According to r2SCAN meta-GGA, La2Rh4Bi3 in Cmce has an imaginary part of the dielectric constant due to interband transitions at 3 eV of 14 and an imaginary part of the dielectric constant due to interband transitions at 5 eV of 10.

According to r2SCAN meta-GGA, Eu6SbO12 in R-3 has a NN Sb–O separation of 2.01 Å and a NN Eu–O separation of 2.22 Å.